DFT results

We ran r²SCAN on Sc₃MgZr₄ in P-1 and found that its reflectivity (450 nm) is 55 %, its reflectivity (550 nm) is 57 %, its reflectivity (633 nm) is 56 % and its reflectivity (650 nm) is 56 %. When SiAsPo3 in R-3 is calculated with r²SCAN+rVV10, the reflectivity (450 nm) is 62 %, the reflectivity (550 nm) is 59 %, the reflectivity (633 nm) is 59 % and the reflectivity (650 nm) is 59 %. When TaNbFe₂ in P4/mmm is calculated with r²SCAN, the reflectivity (450 nm) is 54 %, the reflectivity (550 nm) is 53 %, the reflectivity (633 nm) is 54 % and the reflectivity (650 nm) is 54 %. We ran r²SCAN on Zr₂Cu₃Ga₄ in Cmce and found that its reflectivity (450 nm) is 46 %, its reflectivity (550 nm) is 49 %, its reflectivity (633 nm) is 55 % and its reflectivity (650 nm) is 55 %. When Y₆SbAs₂S₃ in C2/m is calculated with r²SCAN, the reflectivity (450 nm) is 27 %, the reflectivity (550 nm) is 21 %, the reflectivity (633 nm) is 17 % and the reflectivity (650 nm) is 16 %. We ran r²SCAN on MgZn2-type SmRu₂ and found that its reflectivity (450 nm) is 60 %, its reflectivity (550 nm) is 66 %, its reflectivity (633 nm) is 66 % and its reflectivity (650 nm) is 66 %. When MgGaF₆ in Fm-3m is calculated with r²SCAN, the reflectivity (450 nm) is 1 %, the reflectivity (550 nm) is 0.0 %, the reflectivity (633 nm) is 1 % and the reflectivity (650 nm) is 1 %. When AuSb₄Te₇ in P-3m1 is calculated with r²SCAN+rVV10, the reflectivity (450 nm) is 73 %, the reflectivity (550 nm) is 67 %, the reflectivity (633 nm) is 66 % and the reflectivity (650 nm) is 66 %. We ran r²SCAN+rVV10 on MgSc₆Te₈ in Fm-3m and found that its reflectivity (450 nm) is 40 %, its reflectivity (550 nm) is 30 %, its reflectivity (633 nm) is 25 % and its reflectivity (650 nm) is 24 %. When Ti₂TaMo in F-43m is calculated with r²SCAN, the reflectivity (450 nm) is 47 %, the reflectivity (550 nm) is 51 %, the reflectivity (633 nm) is 54 % and the reflectivity (650 nm) is 55 %. We ran r²SCAN on Nb₃VB₇ in Cmcm and found that its reflectivity (450 nm) is 52 %, its reflectivity (550 nm) is 58 %, its reflectivity (633 nm) is 59 % and its reflectivity (650 nm) is 60 %. When MnRhAl2 in P4/mmm is calculated with r²SCAN, the reflectivity (450 nm) is 49 %, the reflectivity (550 nm) is 53 %, the reflectivity (633 nm) is 57 % and the reflectivity (650 nm) is 57 %. We ran r²SCAN on SrCu₃Al₅ in Cmcm and found that its reflectivity (450 nm) is 64 %, its reflectivity (550 nm) is 60 %, its reflectivity (633 nm) is 57 % and its reflectivity (650 nm) is 57 %. When ZrRuIn₅ in P4/mmm is calculated with r²SCAN, the reflectivity (450 nm) is 50 %, the reflectivity (550 nm) is 48 %, the reflectivity (633 nm) is 46 % and the reflectivity (650 nm) is 46 %. When Ti₅InBi₂ in I4/mcm is calculated with r²SCAN, the reflectivity (450 nm) is 44 %, the reflectivity (550 nm) is 44 %, the reflectivity (633 nm) is 47 % and the reflectivity (650 nm) is 48 %. We ran r²SCAN on Y₂Ni₄ZnSn₃ in P-4m2 and found that its reflectivity (450 nm) is 39 %, its reflectivity (550 nm) is 43 %, its reflectivity (633 nm) is 57 % and its reflectivity (650 nm) is 58 %.